First-principles data

crystal	symmetry	case	theory	remark	result	measured
MgCaSrBa	#99	superlattice, 1/1 stacking	PBEsol	-	enthalpy of formation 0.0 eV atom⁻¹	-
CrTiLiNaSe<sub>4</sub>	#10	superlattice, 1/1 stacking	r2SCAN	-	theoretical density 4.629 g cm⁻³; ⟨d<sub>NN</sub>⟩ 2.641 angstrom; cell length a 6.526 angstrom; unit cell dimension b 3.746 angstrom; unit-cell edge length c 6.885 angstrom; β (conventional cell) 108.2 deg	-
Ni<sub>2</sub>Co<sub>2</sub>Fe	#85	superlattice, 2/2 stacking	PBEsol	-	V/N 11 Å3/atom	-
LaPdAlGa	Amm2	1 + 1 superlattice	BLYP	-	DOS within ~0.4 eV of E<sub>F</sub> 0.728 states/eV per atom	-
Au<sub>2</sub>KCsCl<sub>8</sub>	#2	superlattice, 2/2 stacking	r2SCAN	-	V/N 30 Å3/atom	-
AgPO<sub>2</sub>	#6	-	HSE06+D3	-	V/N 16 Å3/atom	-
Sn2Ge2SSe3	Pm	4 + 4 superlattice	rev-vdW-DF2	-	CBM effective mass 0.22 mₑ	-
Al<sub>8</sub>Fe<sub>2</sub>CoMn	#123	superlattice, 1/1 stacking	PBEsol	-	transverse sound velocity v<sub>t</sub> of the polycrystalline aggregate 4.504 km s⁻¹; elastic Debye temperature θ<sub>D</sub> 638.3 K	-
CrMnB<sub>2</sub>	#119	superlattice, 1/1 stacking	optB88-vdW	-	net magnetic moment μ 0.4 μ_B/atom	-
Zr3Au2In	P4/mmm	-	PET-MAD-S 1.6 (machine-learned potential)	-	V/N 20 Å3/atom	-
Cs2KCu3AsP	R3m	-	LDA	-	CBM effective mass 0.33 mₑ	-
TiN	P-62m	-	SevenNet-l3i5 (machine-learned potential)	-	enthalpy of formation -1.4 eV atom⁻¹	TiN (NaCl type, Fm-3m): formation enthalpy -336 kJ/mol (298 K)
SnAlTa<sub>3</sub>Zr	#38	superlattice, 2/2 stacking	r2SCAN	-	DOS within ~0.4 eV of E<sub>F</sub> 0.604 states/eV per atom	-
HfTi<sub>2</sub>CrN<sub>4</sub>	#8	-	MACE-MPA-0 (machine-learned potential)	-	modulus of rigidity (Hill average) 113.9 GPa; polycrystalline Young's modulus (Hill) 291.9 GPa; polycrystalline Poisson's ratio ν (Hill average) 0.281; polycrystalline longitudinal elastic wave velocity v<sub>l</sub> 6.827 km s⁻¹; transverse sound velocity v<sub>t</sub> of the polycrystalline aggregate 3.768 km s⁻¹; elastic Debye temperature θ<sub>D</sub> 582.4 K	-
Bi<sub>2</sub>AlSr	#123	-	HSE06	-	theoretical bandgap energy 0.0 eV	-
La2AlFeO6	Fm-3m	1 + 1 superlattice	PBEsol	doubtful: the run may have ended in a false, metastable or unconverged electronic or spin state	net magnetic moment μ 0.3 μ_B/atom	-
Ga<sub>2</sub>AlIr<sub>2</sub>YLa	#8	superlattice, 2/2 stacking	r2SCAN	-	V/N 20 Å3/atom	-
Cu<sub>2</sub>EuBaSe<sub>2</sub>F<sub>2</sub>	#99	superlattice, 1/1 stacking	SevenNet-0 (machine-learned potential)	-	enthalpy of formation -2.0 eV atom⁻¹	-
In<sub>3</sub>Ir<sub>2</sub>	#164	-	PBEsol	-	V/N 19 Å3/atom	-
PtNiTiSc<sub>3</sub>	#123	superlattice, 1/1 stacking	AM05	-	DOS within ~0.4 eV of E<sub>F</sub> 0.991 states/eV per atom; highest spin moment of any atom 0.000 Bohr magnetons	-
Nb<sub>6</sub>GeSb	#115	superlattice, 2/2 stacking	PBEsol	-	enthalpy of formation -0.3 eV atom⁻¹	-
Al<sub>2</sub>Co<sub>2</sub>Ir<sub>2</sub>FeHf	#115	-	r2SCAN	-	enthalpy of formation -0.7 eV atom⁻¹	-
VNbAl<sub>2</sub>O<sub>8</sub>	#216	superlattice, 1/1 stacking	DD-r2SCANH	-	theoretical bandgap energy 5.3 eV	-
Al<sub>4</sub>PtRh<sub>2</sub>	#166	-	MS2	doubtful: it includes the strain energy of another functional's geometry	enthalpy of formation -0.9 eV atom⁻¹	-